HSE06 ΔSCF on r²SCAN+rVV10 geometries run on α-cristobalite SiO2(101) slab with single (Q3) silanols at a coverage of 4.9 nm⁻², C atom (in C6H18N3Si; bonded to 3 H and N; one of 6 alike) of the adsorbed product of the step O-H* + SiH(NMe2)3 → O-Si(NMe2)3* + H2, areal coverage of 0.61 per square nanometer (remark: its lab check passed, but had no case like this; the product may have lower forms) finished: core-level C 1s binding energy (from the vacuum level of the adsorbate-free surface, calibrated to one measured line) = 291.20 eV
HSE06 on r²SCAN geometries run on amorphous InGaZnO4 (cooled at 270 K/ps), O atom (bonded to 1 In, 1 Ga and 1 Zn; 3.00 Å from the defect) at interstitial H (charge +1; as a hydroxyl; nearest metals In at 2.5 Å, Zn at 2.5 Å, Zn at 2.7 Å, Zn at 2.7 Å and In at 2.7 Å) (remark: such values missed their lab check; a learned potential made the glass) finished: quadrupole coupling C_Q of ¹⁷O = 5.39 MHz